{"formula": "Nb4VCr", "sg": "Amm2", "xc": "r2SCAN", "mean bond length at the Nb site for 8-fold coordination [Å]": 2.771}
{"formula": "Nb₅W", "sg": "C2/m, #12", "xc": "r2SCAN", "mean bond length at the Nb site for 8-fold coordination [Å]": 2.845}
{"formula": "TaNb₂Co₆Ga₃", "sg": "Immm, #71", "xc": "r2SCAN", "mean bond length at the Nb site for 8-fold coordination [Å]": 2.566}